Simulation summary

crystal  space group  functional  compression modulus [GPa]
Ca₄NPSe  Cmcm  DFT-PBEsol  60